Relaxed structures from a DFT study of the reaction SiCl4* → SiCl3* + Cl* on Si-terminated NiSi2(111) precovered with 8.7 Cl per nm²

They can include metastable forms and reference structures, such as a clean host or a free molecule. Learned potentials proposed many of the starting structures, and made any amorphous part.

A slab (Cl10Ni36Si72), relaxed in rev-vdW-DF2 with the first 54 atoms held:
118
Lattice="11.5344 0 0 -5.7672 9.9891 0 0 0 32.5" pbc="T T F"
Si 0 2.22 6
Si 3.845 2.22 6
Si 7.69 2.22 6
Si -1.922 5.55 6
Si 1.922 5.55 6
Si 5.767 5.55 6
Si -3.845 8.879 6
Si 0 8.879 6
Si 3.845 8.879 6
Ni 1.922 1.11 6.785
Ni 5.767 1.11 6.785
Ni 9.612 1.11 6.785
Ni 0 4.44 6.785
Ni 3.845 4.44 6.785
Ni 7.69 4.44 6.785
Ni -1.922 7.769 6.785
Ni 1.922 7.769 6.785
Ni 5.767 7.769 6.785
Si 0 0 7.57
Si 3.845 0 7.57
Si 7.69 0 7.57
Si -1.922 3.33 7.57
Si 1.922 3.33 7.57
Si 5.767 3.33 7.57
Si -3.845 6.659 7.57
Si 0 6.659 7.57
Si 3.845 6.659 7.57
Si 1.922 1.11 9.139
Si 5.767 1.11 9.139
Si 9.612 1.11 9.139
Si 0 4.44 9.139
Si 3.845 4.44 9.139
Si 7.69 4.44 9.139
Si -1.922 7.769 9.139
Si 1.922 7.769 9.139
Si 5.767 7.769 9.139
Ni 0 0 9.924
Ni 3.845 0 9.924
Ni 7.69 0 9.924
Ni -1.922 3.33 9.924
Ni 1.922 3.33 9.924
Ni 5.767 3.33 9.924
Ni -3.845 6.659 9.924
Ni 0 6.659 9.924
Ni 3.845 6.659 9.924
Si 0 2.22 10.709
Si 3.845 2.22 10.709
Si 7.69 2.22 10.709
Si -1.922 5.55 10.709
Si 1.922 5.55 10.709
Si 5.767 5.55 10.709
Si -3.845 8.879 10.709
Si 0 8.879 10.709
Si 3.845 8.879 10.709
Si -1.881 3.312 12.285
Si 1.943 3.312 12.297
Si 5.795 3.316 12.307
Si -3.815 6.65 12.301
Si 0.018 6.658 12.287
Si 3.878 6.66 12.281
Si -5.754 9.965 12.276
Si -1.918 9.97 12.29
Si 1.941 9.984 12.272
Ni 7.742 2.208 13.002
Ni 1.942 5.566 13.041
Ni -3.844 8.863 13.049
Ni 0.017 8.878 13.033
Ni 3.845 8.873 13.027
Ni 0.028 2.176 13.056
Ni 3.859 2.181 13.063
Ni -1.884 5.535 13.06
Ni 5.802 5.558 13.059
Si 0.03 4.394 13.818
Si 3.875 4.433 13.773
Si -1.912 7.776 13.829
Si 1.942 1.067 13.937
Si 5.822 1.104 13.861
Si 9.65 1.079 13.943
Si 7.719 4.423 13.858
Si 1.937 7.773 13.898
Si 5.759 7.785 13.932
Si 7.797 2.22 15.373
Si 1.972 5.501 15.44
Si 0.062 8.864 15.448
Si 3.79 8.863 15.419
Si 0.053 2.093 15.488
Si 3.97 2.18 15.498
Si -1.876 5.49 15.511
Si 5.849 5.563 15.522
Si -3.849 8.85 15.514
Ni 3.932 4.409 16.001
Ni 5.939 1.112 16.128
Ni 0.057 4.332 16.056
Ni 7.753 4.397 16.131
Ni -1.9 7.735 16.061
Ni 2.099 1.085 16.217
Ni 1.917 7.647 16.178
Ni 5.739 7.802 16.22
Ni 9.627 1.041 16.282
Si 2.022 3.389 16.857
Si -0.048 6.531 16.907
Si -1.856 3.282 17.022
Si 5.83 3.317 16.973
Si 3.901 6.548 16.955
Si -3.822 6.641 17.01
Si -1.696 9.932 16.959
Si 7.714 0.695 17.582
Si 5.221 9.631 17.631
Cl 1.805 8.648 18.243
Cl 1.214 0.769 18.316
Cl -1.388 3.395 19.043
Cl 5.301 3.442 18.977
Cl 3.636 6.181 18.984
Cl -0.185 6.403 18.974
Cl -1.526 9.827 19.029
Cl -3.843 6.666 19.085
Cl 7.669 1.442 19.514
Cl 4.673 9.264 19.616
